Computed values

Crystal & Symmetry & System & Functional & Remark & Result \\
\hline
orthorhombic PbCdSn$_2$Se$_4$ & Cccm & - & PET-OMAD-S (machine-learned potential) & - & E$_f$ -0.46 eV atom⁻¹ \\
orthorhombic MgCoAs(010) & Pnma & t$_{film}$ = 5.9 Å & PBEsol & - & density of states N(E) averaged over approximately E$_F$ ± 0.2 eV 0.845 states/eV per atom \\
Ti3Nb3Ge4 & C2 & - & HISS & - & density of states N(E) averaged over approximately E$_F$ ± 0.4 eV 0.275 states/eV per atom \\
MnAu7 & I4/mmm & neutral Mn interstitial, 32-atom cell & PBEsol & - & largest displacement of a host atom 2.412 Å \\
Pd2PtB2 & C2 & - & HSE06 & - & E$_f$ -0.30 eV atom⁻¹ \\
hexagonal Ti$_2$W$_2$AlC$_3$ & P6$_3$mc & B$_{C}$ defect (site 1 of 3), B doping level: 4.17% & r2SCAN & - & lattice constant a 3.033 Å; lattice parameter c 23.69 Å; mean distance between the dopant and its 6 nearest neighbours 2.159 Å; per-atom volume change ΔV/V$_0$ 0.202 % \\
hexagonal Hf$_4$GaC$_3$ & P6$_3$/mmc & Si$_{C}$ defect (site 2 of 2), sublattice concentration 1/18 & r2SCAN & - & substitutional energy 3.20 eV \\
orthorhombic Cs$_2$AgNbS$_4$ & Fddd & - & r2SCAN & - & calculated E$_g$^dir 2.607 eV \\
cubic YPd$_3$S$_4$ & Pm-3n & Br$_{S}$ defect, sublattice concentration 1/16 & MS0 & doubtful: it includes the strain energy of another functional's geometry & substitutional energy 1.13 eV \\
trigonal MgCuSi & P31m & Cu$_{Si}^{×}$ defect (next to 6 Cu and 3 Mg), 27-atom simulation cell, with respect to the elemental phases & AM05 & doubtful: it includes the strain energy of another functional's geometry & defect formation energy 0.24 eV \\
tetragonal Pt$_9$Zn$_2$In & P4/mmm & V$_{Pt}^{×}$ defect (site 1 of 4), 24 atoms/cell & HSE06 & - & density of states N(E) averaged over approximately E$_F$ ± 0.4 eV 0.614 states/eV per atom \\
tetragonal Fe$_4$Pd$_5$(110) & I4/mmm & t$_{film}$ = 11.3 Å & HSE12 & doubtful: it includes the strain energy of another functional's geometry & γ$_{surf}$ 1.11 J m-2 \\
trigonal ZrTiAs$_2$(11-20) & P-3m1 & t$_{film}$ = 9.2 Å & SG4 & - & workfunction 3.94 eV \\
tetragonal Rh$_5$InAl$_4$ & P4/mmm & Zn$_{Al}$ defect (site 1 of 2), sublattice concentration 1/16 & PET-OMat-S (machine-learned potential) & - & substitutional energy 1.07 eV \\
Mg5Zn3 & P63/mcm & Sn substituting for Zn, 1 in 12 & HSE06 & - & density of states N(E) averaged over approximately E$_F$ ± 0.4 eV 0.326 states/eV per atom \\
tetragonal CaZn$_2$GaSi & I-4m2 & Au$_{Ga}$ defect, sublattice concentration 1/5 & r2SCAN & - & lattice constant a 4.037 Å; lattice parameter c 11.16 Å; mean distance between the dopant and its 8 nearest neighbours 2.711 Å; per-atom volume change ΔV/V$_0$ 0.004 % \\
tetragonal Fe$_6$Co$_2$N(101) & I4/mmm & t$_{film}$ = 4.1 Å & HSE06 & - & calculated VBM–CBM gap 0.00 eV \\
monoclinic YSc$_3$Al$_2$N$_6$ & C2/m & V$_{Sc}^{×}$ defect (site 1 of 2), 36-atom simulation cell, with respect to the elemental phases & LDA & doubtful: it includes the strain energy of another functional's geometry & defect formation energy 10.17 eV \\
trigonal Ca$_2$Au$_2$PSb & P3m1 & - & HSE06 & - & calculated VBM–CBM gap 0.00 eV \\
triclinic Pt$_4$Cu$_5$Ge & P-1 & V$_{Pt}^{×}$ defect (next to 8 Cu, 1 Ge and 3 Pt), 30 atoms/cell & HSE06 & - & density of states N(E) averaged over approximately E$_F$ ± 0.4 eV 0.241 states/eV per atom \\
cubic Ni$_3$In & Pm-3m & - & PBEsol+DMFT & - & largest lasting magnetic moment of any d shell in the paramagnetic regime 0.196 μB; max. instantaneous d moment 0.999 μB \\
InAl3P2Sb2 & P3m1 & neutral Al vacancy (next to 4 Sb), 32-atom cell, from the pure elements & HSE06 & doubtful: it includes the strain energy of another functional's geometry & defect formation energy 2.91 eV \\
tetragonal Sc$_5$IrNi$_4$(110) & P4/mmm & t$_{film}$ = 4.4 Å & r2SCAN & - & γ$_{surf}$ 1.44 J m-2 \\
triclinic WAl$_4$ & P1 & Bi$_{W}$ defect (11-fold site), sublattice concentration 1/6 & r2SCAN & - & lattice constant a 5.266 Å; b-axis lattice constant 5.321 Å; lattice parameter c 9.331 Å; mean distance between the dopant and its 11 nearest neighbours 2.995 Å; per-atom volume change ΔV/V$_0$ 4.431 % \\
rhombohedral La$_2$Y$_2$Zn$_3$Ga & R3m & - & r²SCAN-L & - & density of states N(E) averaged over approximately E$_F$ ± 0.4 eV 0.895 states/eV per atom \\
monoclinic MoRuGe$_2$ & P2$_1$ & - & r2SCAN & - & density of states N(E) averaged over approximately E$_F$ ± 0.4 eV 0.636 states/eV per atom; alloy formation enthalpy from the P213 parent compounds RuGe and MoGe 26.54 meV per atom \\
Sc5AgSe4S4 & Imm2 & - & HSE06 & - & volume 23.6 Å³ per atom \\
Pb2Cd2S3Te & Pm & neutral Te-on-S antisite (site 2 of 3), 32-atom cell, from the pure elements & r2SCAN & - & defect formation energy 0.62 eV \\
trigonal Co$_4$PdNi(11-20) & P3m1 & t$_{film}$ = 7.6 Å & HSE06 & doubtful: the run may have ended in a false, metastable or unconverged electronic or spin state & density of states N(E) averaged over approximately E$_F$ ± 0.2 eV 0.197 states/eV per atom; electron spin polarization in an energy window around E$_F$ 9.09 %; largest single-site spin moment (m$_{max}$) 2.172 μB \\
trigonal V$_5$Mo & P-3m1 & Hf$_{V}$ defect (site 1 of 3), sublattice concentration 1/30 & r²SCAN+SOC & doubtful: it includes the strain energy of another functional's geometry & substitutional energy 0.98 eV \\
hexagonal Hf$_3$RhCoCuAl$_3$ & P-6 & Rh$_{Al}^{×}$ defect, 27-atom simulation cell, with respect to the elemental phases & r2SCAN & - & defect formation energy 0.16 eV \\
orthorhombic MgHgSe$_2$ & Pna2$_1$ & - & optB88-vdW & - & calculated largest spacing between adjacent energy levels near the Fermi level 0.722 eV; calculated highest occupied to lowest unoccupied eigenvalue gap 0.722 eV \\